Computed values

Compound & Symmetry & Theory & Volume per atom [Å3/atom] \\
\hline
MgNi₂Sn₂Y & P3̄m1 & PBEsol & 18.6 \\